Calculated properties

Within DFT-PBE, the (110) facet of YNbPd (I4mm) (t_film = 4.6 Å) is found to have a density of states within about 0.2 eV of the Fermi level of 1.100 states/eV per atom.
Within DFT-PBEsol, a freestanding sheet of Bi₆Te₆SeS₂ (remark: doubtful: the cell and its end members may not have kept one structure) is found to have an energy of mixing from Bi2Te2Se and Bi2Te2S as such sheets of 2.348 meV/atom.
Within DFT-PBEsol, the (010) surface of Ga3AsSb2 (Imm2) (6.3 Å film) (remark: doubtful) is found to have a work function of 4.78 eV.
A neutral native In interstitial in Cs₂AgInBr₃Cl₃ (Fmm2) (30-atom supercell, elemental reference states) was studied in DFT-PBE, where its defect formation energy equals 0.98 eV.
The (11-20) facet of ordered InP₀.₄As₀.₂Sb₀.₄ (R3m) (t_film = 6.5 Å) was studied in DFT-r2SCAN, where its ionization potential equals 5.11 eV.
The (100) facet of ordered W₀.₅Mo₀.₅Si₂ (C2/m) (t_film = 11.7 Å) was studied in DFT-PBE, where its work function equals 4.52 eV.
Within DFT-PBE, Ge₅C₃ (P-43m) is found to have a volume of 14.9 Å³ per atom.
Within DFT-PBEsol, body-centered cubic tungsten is found to have a density of states within about 0.4 eV of the Fermi level of 0.467 states/eV per atom.
An In-for-Si substitution (site 5 of 5) in SnSi₅C₆ (P3m1) (site fraction 1/15) was studied in DFT-PBE, where its substitution energy equals 3.25 eV.
Cs2TlInF6 (Fm-3m) was studied in PBEsol+D3(BJ), where its computed band gap equals 3.59 eV.
A freestanding sheet of chromium silicon telluride (CrSiTe₃) (R-3) (1-layer-thick film) was studied in DFT (LDA), where its largest spin moment on one atom equals 2.830 μB and its hole mass (harmonic mean over directions) equals 0.289 m_e.
ordered InSe₀.₅S₀.₅ (R3m) was studied in HSE06@PBE, where its computed band gap equals 0.97 eV.
NdPd2Si2 (I4/mmm) (under +1.6% of biaxial strain in the (001) plane) was studied in DFT (LDA), where its density of states within about 0.4 eV of the Fermi level equals 2.240 states/eV per atom, its spin polarisation near the Fermi level equals 72.62 % and its largest spin moment on one atom equals 3.187 μB.
Neutral Se on the W site in NbWSe₄ (P-6m2) (-2.4% biaxial (0001) strain, 24-atom supercell, elemental reference states) was studied in PBE+D3(BJ), where its defect formation energy equals 4.71 eV.
Within DFT-r2SCAN, PdPt₃Se₈ (R-3) is found to have a density of states within about 0.4 eV of the Fermi level of 0.591 states/eV per atom.
The (101) surface of RhPb2 (I4/mcm) (4.4 Å film) was studied in DFT-PBEsol, where its surface energy equals 0.78 J/m².